DFT results

We ran DFT-PBEsol on a neutral Li vacancy defect (VLi) (9-fold site) in alpha-lithium antimonide (in-plane strain: +2.4% biaxial, plane: (0001), cell size: 24 atoms, μ_Sb at the Sb-rich limit) and found that its formation enthalpy is 0.86 eV. We ran r²SCAN+D3(BJ) on a neutral Sc vacancy defect (VSc) (next to 2 I and 4 S) in a sheet of Sc₂S₂BrI (36-atom cell, chemical potentials of the pure elements) and found that its formation enthalpy is 8.55 eV. When a neutral Zn-on-Cu antisite defect (ZnCu) (next to 10 Cu and 2 Zn) in Cu₇Zn (space group Fm3̄m, No. 225) (32-site supercell, μ_Cu at the Cu-rich limit) is calculated with hybrid DFT (HSE06) (remark: doubtful: it includes the strain energy of another functional's geometry), the formation enthalpy is 0.09 eV. When a neutral Co-on-Hf antisite defect (CoHf) (8-fold site) in Hf₃RhCo₂ (space group P4/mmm, No. 123) (24-atom cell, chemical potentials of the pure elements) is calculated with r²SCAN+rVV10, the formation enthalpy is 1.76 eV. We ran PET-OMat-S+D3(BJ) (machine-learned potential) on a neutral Sb vacancy defect (VSb) in In₄PAsSb₂ (space group I4̄2m, No. 121) (32-atom cell, chemical potentials of the pure elements) and found that its formation enthalpy is 1.97 eV. When a neutral Al vacancy defect (VAl) in In₂Al₂NAs₃ (space group Amm2, No. 38) (32-atom cell, chemical potentials of the pure elements) is calculated with r²SCAN+D3(BJ), the formation enthalpy is 3.63 eV. We ran rev-vdW-DF2 on a neutral Br vacancy defect (VBr) in Sr₂TeBr₂ (space group P3̄m1, No. 164) (30-atom cell, chemical potentials of the pure elements) and found that its formation enthalpy is 4.15 eV. When a neutral H vacancy defect (VH) (site 2 of 2) in magnesium cobalt hydride (space group P4/nmm, No. 129) (32-atom cell, chemical potentials of the pure elements) is calculated with MS1, the formation enthalpy is 1.13 eV. We ran OFR2 on a neutral Au-on-Zn antisite defect (AuZn) in PdAu₂Zn₂ (space group R3̄m, No. 166) (35-atom cell, chemical potentials of the pure elements) (remark: doubtful: it includes the strain energy of another functional's geometry) and found that its formation enthalpy is 0.63 eV. We ran DFT-PBEsol on a neutral Ga vacancy defect (VGa) in SrCa₂Ga₂ (space group P4/mbm, No. 127) (30-atom cell, chemical potentials of the pure elements) and found that its formation enthalpy is 1.12 eV. We ran r²SCAN+SOC on a neutral Ge-on-Sc antisite defect (GeSc) (next to 2 As, 1 Ge and 3 Te) in Sc₆GeAs₂Te₃ (space group P1̄, No. 2) (36-atom cell, chemical potentials of the pure elements) (remark: doubtful: it includes the strain energy of another functional's geometry) and found that its formation enthalpy is 3.06 eV. We ran MACE-MPA-0 (machine-learned potential) on a neutral H interstitial (Hᵢ) in Au₂CuSnTe₄ (space group I4̄2m, No. 121) (32-atom cell, chemical potentials of the pure elements) and found that its formation enthalpy is 0.64 eV.